When Mg3Zn2In [Cmmm] is calculated with r²SCAN, the heat of formation is -0.1 eV/atom. We ran r²SCAN on ordered Ag₂Ga₀.₅Al₀.₅ [P1̄, No. 2] and found that its heat of formation is 0.0 eV/atom. We ran r²SCAN on K₃ScMo₃O₁₂ [Pca2₁, No. 29] and found that its heat of formation is -2.5 eV/atom. When La₅CTe₄ [I4, No. 79] is calculated with r2SCAN+rVV10, the heat of formation is -1.5 eV/atom. When Na₂HTeSO₅F₃ [P2₁/c, No. 14] is calculated with r²SCAN, the heat of formation is -1.9 eV/atom. We ran r2SCAN+U on Yb₂NpO₆ [P4₂/mnm, No. 136] and found that its heat of formation is -3.3 eV/atom. When GdOsB₄ [Pbam, No. 55] is calculated with r²SCAN, the heat of formation is -0.6 eV/atom. When Na2InAlTe4 [I-4] is calculated with r2SCAN+rVV10, the heat of formation is -0.8 eV/atom.